{"compound": "the gas-phase reaction [MoF5]2 → 2 MoF5", "method": "a collision-limit estimate on PBE0-D3(BJ)", "remark": "not checked against measurements; a ground state's spin is unsure", "log10 of an upper bound on the high-pressure rate constant in s⁻¹ (200 °C)": 9.1, "log10 of an upper bound on the high-pressure rate constant in s⁻¹ (300 °C)": 11.0, "log10 of an upper bound on the high-pressure rate constant in s⁻¹ (400 °C)": 12.3}
{"compound": "gas-phase reaction SiMe3(CF3) → SiMe2(CF3) + Me", "method": "a collision-limit estimate on ωB97M(2)//PBE0-D3(BJ)", "remark": "not checked against measurements", "log10 of an upper bound on the high-pressure rate constant in s⁻¹ (200 °C)": -25.0, "log10 of an upper bound on the high-pressure rate constant in s⁻¹ (300 °C)": -17.3, "log10 of an upper bound on the high-pressure rate constant in s⁻¹ (400 °C)": -11.9}
{"compound": "the gas-phase reaction NbPhF4 → NbF4 + Ph", "method": "a collision-limit estimate on CCSD(T)//PBE0-D3(BJ)", "remark": "not checked against measurements", "log10 of an upper bound on the high-pressure rate constant in s⁻¹ (200 °C)": -11.4, "log10 of an upper bound on the high-pressure rate constant in s⁻¹ (300 °C)": -6.0, "log10 of an upper bound on the high-pressure rate constant in s⁻¹ (400 °C)": -2.2}
{"compound": "gas-phase reaction SnMe3(acac) → SnMe3 + acac", "system": "acac: acetylacetonato", "method": "a collision-limit estimate on ωB97M-V//PBE0-D3(BJ)", "remark": "not checked against measurements", "log10 of an upper bound on the high-pressure rate constant in s⁻¹ (200 °C)": -15.3, "log10 of an upper bound on the high-pressure rate constant in s⁻¹ (300 °C)": -9.2, "log10 of an upper bound on the high-pressure rate constant in s⁻¹ (400 °C)": -4.9}
{"compound": "gas-phase reaction GaCl2(dmae) → GaCl2 + dmae", "system": "dmae: 2-dimethylaminoethoxo", "method": "a collision-limit estimate on CCSD(T)//PBE0-D3(BJ)", "remark": "not checked against measurements", "log10 of an upper bound on the high-pressure rate constant in s⁻¹ (200 °C)": -33.6, "log10 of an upper bound on the high-pressure rate constant in s⁻¹ (300 °C)": -24.1, "log10 of an upper bound on the high-pressure rate constant in s⁻¹ (400 °C)": -17.5}
{"compound": "gas-phase reaction GeH3(NH2) → GeH2(NH2) + H", "method": "a collision-limit estimate on ωB97M-V//PBE0-D3(BJ)", "remark": "not checked against measurements", "log10 of an upper bound on the high-pressure rate constant in s⁻¹ (200 °C)": -20.4, "log10 of an upper bound on the high-pressure rate constant in s⁻¹ (300 °C)": -13.9, "log10 of an upper bound on the high-pressure rate constant in s⁻¹ (400 °C)": -9.4}
{"compound": "gas-phase reaction AlCl2(OEt) → AlCl2 + OEt", "method": "a collision-limit estimate on ωB97M-V//PBE0-D3(BJ)", "remark": "not checked against measurements", "log10 of an upper bound on the high-pressure rate constant in s⁻¹ (200 °C)": -32.8, "log10 of an upper bound on the high-pressure rate constant in s⁻¹ (300 °C)": -23.7, "log10 of an upper bound on the high-pressure rate constant in s⁻¹ (400 °C)": -17.3}
{"compound": "the gas-phase reaction [LuBr3]2 → 2 LuBr3", "method": "a collision-limit estimate on CCSD(T)//PBE0-D3(BJ)", "remark": "not checked against measurements", "log10 of an upper bound on the high-pressure rate constant in s⁻¹ (200 °C)": -5.4, "log10 of an upper bound on the high-pressure rate constant in s⁻¹ (300 °C)": -1.1, "log10 of an upper bound on the high-pressure rate constant in s⁻¹ (400 °C)": 1.9}